{"formula": "Ga7AlAs8", "sg": "F-43m", "case": "Te on As's site, an ordered alloy, on the 16e site with 4 Ga neighbours at a mean 2.46 Å, with the pure elements as reservoirs", "xc": "rev-vdW-DF2 with HSE06 band edges", "remark": "not checked against measurements", "ΔH_f (E_F = E_VBM + E_g/2) [eV]": 0.54, "most stable charge state with the Fermi level at midgap [e]": 1}
{"formula": "the gas-phase dissociative ionization e⁻ + CoCp(C2Me2)(CO) → CoCp(C2Me2) + CO⁺ + 2 e⁻", "case": "C2Me2: 2-butyne", "xc": "r2SCAN-D4//ωB97X-D3(BJ)", "remark": "not checked against measurements; the double hybrid and the other functionals disagree; a ground state's spin is unsure", "thermochemical threshold E_th(0 K) [eV]": 15.27}
{"formula": "bare Ru(0001) substrate", "case": "ordered monolayer of the phosphonic acid C6H6F9O3P (R-PO(OH)2 → RPO3H* + ½ H2, R = 1H,1H,2H,2H-perfluorohexyl), 2-molecule cell, 3.17 molecules/nm²", "xc": "rev-vdW-DF2", "remark": "this kind of calculation missed its lab check; such changes were mostly too negative", "ΔWF upon coating [eV]": -0.45}
{"formula": "single vanadium adatom on the (111) surface of TiN with a full monolayer of oxygen where the next nitrogen layer would be", "xc": "r2SCAN+rVV10", "remark": "this method missed its lab check on barriers; functionals disagree on its spin; an idealized termination", "adatom migration barrier for hopping in the most favourable direction [eV]": 0.778}
{"formula": "w-AlN", "case": "B–Si complex (B_{Al}–Si_{Al}), charge 0, spin 1/2, about C1 symmetry, nucleus: Al with 4 N at 1.89 to 1.94 Å, 3.09 Å from the atom with the most spin", "xc": "hybrid DFT (HSE06)", "remark": "the isotropic part lacks core polarization", "aluminum-27 A-tensor principal value closest to zero [MHz]": 27.1, "²⁷Al principal hyperfine constant A_ii (middle in magnitude) [MHz]": 27.8, "largest-magnitude principal value of the ²⁷Al hyperfine tensor [MHz]": 32.9}
{"formula": "clean (110)-oriented InAs surface", "case": "reaction AsH3(g) → AsH2* + H* (dissociative adsorption; AsH2 goes to the In atom and H to the As atom) at two bonded surface atoms (bare In and bare As), surface cell area 1.57 nm²", "xc": "RPBE//r2SCAN+rVV10", "remark": "r2SCAN+rVV10 missed its lab check on barriers", "transition-state energy relative to the adsorbed state [eV]": 1.17, "energy of the transition state above the separated reactants [eV]": 1.13, "reverse activation barrier E_a(rev) [eV]": 1.27}
{"formula": "amorphous In-Ga-Zn-O (In:Ga:Zn = 3:2:1)", "case": "O atom (bonded to 2 In, 1 Ga and 1 Zn; 3.15 Å from the defect) at an O vacancy holding one H (charge -1; as H on metal; the missing O was bonded to 1 In, 2 Ga and 1 Zn; nearest metals Ga at 1.8 Å, In at 1.9 Å, Ga at 2.3 Å, Zn at 2.3 Å and Ga at 3.5 Å)", "xc": "LAK on r2SCAN geometries", "remark": "such values missed their lab check; a learned potential made the glass; metals trap two of the electrons, and in HSE06 such forms are almost never as stable as charge +1", "oxygen-17 quadrupolar coupling C_Q [MHz]": 2.45}
{"formula": "amorphous Ga-Zn mixed oxide with a molar Ga-to-Zn ratio of 5:1", "case": "Ga atom (neighbours O at 1.87, 1.93, 1.98 and 2.10 Å; H at 1.54 Å; nearest metal Ga at 2.89 Å; 1.54 Å from the defect) at an O vacancy holding one H (charge -1; as H on metal; the missing O was bonded to 3 Ga; nearest metals Ga at 1.6 Å, Ga at 1.7 Å, Ga at 2.2 Å, Ga at 3.2 Å and Ga at 3.3 Å)", "xc": "HSE06 on r2SCAN geometries", "remark": "such values missed their lab check; a learned potential made the glass; metals trap two of the electrons", "gallium-71 quadrupolar coupling C_Q [MHz]": -27.0, "quadrupolar asymmetry parameter η_Q": 0.29}